First-principles data

Calculations on MoO6SiSr (P-1) with r²SCAN yield a volume of 16 Å³/atom.